DFT results

According to ωB97M-V/SMD//B3LYP-D4, the first intermediate in the aqueous cleavage of the Si-O bond of Si(OSi(OH)3)2(OH)-OSi(OH)3 (a cluster model of SiO2) by OH⁻ (3 further explicit waters, etchant at 1 mol/L, associative path; at this point: adduct) has a Wiberg bond index of the Si–O bond to the leaving group of 0.67, an IAO-derived charge of the silicon center of 1.89 e and an IAO-derived partial atomic charge on the O being displaced of -1.02 e. According to ωB97M-V/SMD//B3LYP-D4, the first intermediate in the aqueous cleavage of the Si-O bond of Si(OH)F2-OSi(OH)3 (a cluster model of SiO2) by water (3 further explicit waters, in pure water, associative path; at this point: adduct) has a Wiberg bond index of the Si–O bond to the leaving group of 0.70, an IAO-derived charge of the silicon center of 1.99 e and an IAO-derived partial atomic charge on the O being displaced of -1.03 e. At the ωB97M-V/SMD//B3LYP-D4 level, the second transition state in the aqueous cleavage of the Si-O bond of Si(OSiH3)2(CH3)-OSiH3 (a cluster model of a low-k organosilicate) by OH⁻ (3 further explicit waters, etchant at 1 mol/L, associative path; at this point: Si-O breaks) shows a Wiberg bond index of the Si–O bond to the leaving group of 0.20, an IAO-derived charge of the silicon center of 1.78 e and an IAO-derived partial atomic charge on the O being displaced of -1.04 e. At the ωB97M-V/SMD//B3LYP-D4 level, the second transition state in the aqueous cleavage of the Si-O bond of Si(NHSiH3)2(OH)-OSiH3 (a cluster model of silicon oxynitride) by H3PO4 (3 further explicit waters, etchant at 1 mol/L, associative path; at this point: H transfer) shows a Wiberg bond index of the Si–O bond to the leaving group of 0.69, an IAO-derived charge of the silicon center of 1.80 e and an IAO-derived partial atomic charge on the O being displaced of -1.01 e. According to ωB97M-V/SMD//B3LYP-D4, the third intermediate in the aqueous cleavage of the Si-O bond of Si(NHSiH3)(OSiH3)(OH)-OSiH3 (a cluster model of silicon oxynitride) by acid hydrolysis with H3O⁺ (3 further explicit waters, etchant at 1 mol/L, associative path; at this point: adduct) has a Wiberg bond index of the Si–O bond to the leaving group of 0.39, an IAO-derived charge of the silicon center of 1.85 e and an IAO-derived partial atomic charge on the O being displaced of -0.84 e. At the ωB97M-V/SMD//B3LYP-D4 level, the first transition state in the aqueous cleavage of the Si-O bond of Si(OH)3-OSi(OH)3 (a cluster model of SiO2) by HF with HCl (3 further explicit waters, etchant at 1 mol/L, its parts already together, associative path; at this point: Si-F forms and H transfer) shows a Wiberg bond index of the Si–O bond to the leaving group of 0.68, an IAO-derived charge of the silicon center of 1.92 e, an IAO-derived partial atomic charge on the O being displaced of -1.02 e and a Wiberg bond index of the forming Si–F bond of 0.24. At the ωB97M-V/SMD//B3LYP-D4 level, the first intermediate in the aqueous cleavage of the Si-O bond of Si(OCH3)2(CH2OC(O)(C(CH3)(=CH2)))-OCH3 by acid hydrolysis with H3O⁺ (3 further explicit waters, etchant at 1 mol/L, associative path; at this point: adduct) shows a Wiberg bond index of the Si–O bond to the leaving group of 0.74, an IAO-derived charge of the silicon center of 1.74 e and an IAO-derived partial atomic charge on the O being displaced of -0.75 e. At the ωB97M-V/SMD//B3LYP-D4 level, the third transition state in the aqueous cleavage of the Si-O bond of Si(CH3)(OH)2-OSi(OH)3 (a cluster model of a low-k organosilicate) by HF with H3O⁺ (3 further explicit waters, etchant at 1 mol/L, its parts already together, associative path; at this point: H transfer) shows a Wiberg bond index of the Si–O bond to the leaving group of 0.31, an IAO-derived charge of the silicon center of 1.85 e and an IAO-derived partial atomic charge on the O being displaced of -0.87 e.